Computed values

OH-modified Si(111) with one Si–OH bond at every surface Si atom, band of the antisymmetric Mo-O stretch of O bonded to Mo (mixed with the bend of OH bonded to Si; one mode per cell) at the reacting site after the step O-H* + MoO2Cl2 → O-MoO2Cl* + HCl, 1.2 nm² cell / rev-vdW-DF2 (remark: not checked against measurements; an idealized termination; the product may have lower forms) / integrated IR absorption intensity per cell, polarised along the surface normal 1.7 km/mol
a-InGaZnO4 (6.9 OH/nm²), band of the O-C stretch of CH bonded to two C and O (mixed with the C-C stretch of CH3 bonded to C; one mode per cell) at the reacting site after the step O-AlMe(OiPr)* + H2O → O-Al(OH)(OiPr)* + CH4 (earlier: AlMe2(OiPr) monomer binds at O-H and loses Me as CH4), 1.2 nm² cell / DFT (PBEsol) (remark: not checked against measurements; one small patch, and a learned potential made the glass; the product may have lower forms; rough, from few k-points) / IR intensity per cell summed over both in-plane directions 90 km/mol
Ru(0001), with a quarter layer of O in hcp hollows (2×2), band of the in-plane vibration of H bonded to three Ru (the lower in wavenumber of 2 such; one mode per cell) at the reacting site after the step MeOH → OMe* + H* (MeOH dissociates at a bond to H), 1.0 nm² cell / DFT (PBEsol) (remark: not checked against measurements; the product may have lower forms) / integrated IR absorption intensity per cell, polarised along the surface normal 0.0 km/mol
clean Mo(110) surface, band of the in-plane vibration of H bonded to three Mo (mixed with the up-and-down vibration of H bonded to three Mo; the lower in wavenumber of 2 such; one mode per cell) at the reacting site after the step Et* → CH2=CH2* + H* (earlier: Et is adsorbed alone), 1.1 nm² cell / DFT (PBEsol) (remark: not checked against measurements; the product may have lower forms) / integrated IR absorption intensity per cell, polarised along the surface normal 0.1 km/mol
α-cristobalite SiO2(101) surface with 4.9 single silanol groups per nm², band of the symmetric Si-Cl stretch of Cl bonded to Si (one mode per cell) at the reacting site after the step O-H* + Si(nPr)Cl3 → O-SiCl3* + C3H8, 1.6 nm² cell / rev-vdW-DF2 (remark: not checked against measurements; the product may have lower forms; less sure, as it couples to atoms that were held) / integrated IR absorption intensity per cell, polarised along the surface normal 32 km/mol
clean Ta(110) surface, band of the bend of CH bonded to two C and Ru (the 2nd highest in wavenumber of 6 such; one mode per cell) at the reacting site after the step RuCp2 → Ru(C5H5)* + C5H5*, 1.2 nm² cell / DFT (PBEsol) (remark: not checked against measurements; the product may have lower forms) / integrated IR absorption intensity per cell, polarised along the surface normal 0.0 km/mol
amorphous Si3N4 with 4.3 NH2/nm² and 4.3 NH/nm², band of the symmetric N-H stretch of NH2 bonded to Si (2 modes per cell) at the reacting site before the step N-H* + HfCl4 → N-HfCl3* + HCl, 1.2 nm² cell / DFT (PBEsol) (remark: not checked against measurements; one small patch, and a learned potential made the glass; rough, from few k-points) / IR intensity per cell summed over both in-plane directions 8.8 km/mol
OH-covered monoclinic HfO2(-111) (2.3 terminal OH nm⁻², 2.3 bridging OH nm⁻²), band of the C-C stretch of CH3 bonded to C (mixed with the rock of CH3 bonded to C; the higher in wavenumber of 2 such; one mode per cell) at the reacting site after the step O-H* + Ru(EtCp)(dmpd) → O-Ru(EtCp)* + Hdmpd (dmpd = 2,4-dimethylpentadienyl), 1.3 nm² cell / r2SCAN+rVV10 (remark: not checked against measurements; the product may have lower forms) / integrated IR absorption intensity per cell, polarised along the surface normal 1.1 km/mol